Calculated properties

At the a hydrogen-like model (on r2SCAN+rVV10's band mass) level, S vacancy in TiS2 (R-3m) (remark: a hydrogen-like estimate) shows a HSE06-calculated depth of the deepest anion vacancy defect level, measured from the nearer of the VBM and CBM of 0.02 eV and a HSE06 donor charge transition level below the conduction band minimum of 0.00 eV.
According to a hydrogen-like model (on r2SCAN+rVV10's band mass), the V$_{As}$ defect in rhombohedral HgInAsSe (#160) (remark: a hydrogen-like estimate) has a HSE06-calculated depth of the deepest anion vacancy defect level, measured from the nearer of the VBM and CBM of 0.03 eV and a HSE06 donor charge transition level below the conduction band minimum of 0.00 eV.
At the a hydrogen-like model (on r2SCAN's band mass) level, S vacancy in Sc4SeS5 (C2/m) (remark: a hydrogen-like estimate) shows a HSE06-calculated depth of the deepest anion vacancy defect level, measured from the nearer of the VBM and CBM of 0.07 eV and a HSE06 donor charge transition level below the conduction band minimum of 0.02 eV.
According to a hydrogen-like model (on r2SCAN+rVV10's band mass), the V$_{S}$ defect in trigonal Bi$_2$Ge$_2$S$_5$ (#164) (remark: a hydrogen-like estimate) has a HSE06-calculated depth of the deepest anion vacancy defect level, measured from the nearer of the VBM and CBM of 0.00 eV and a HSE06 donor charge transition level below the conduction band minimum of 0.00 eV.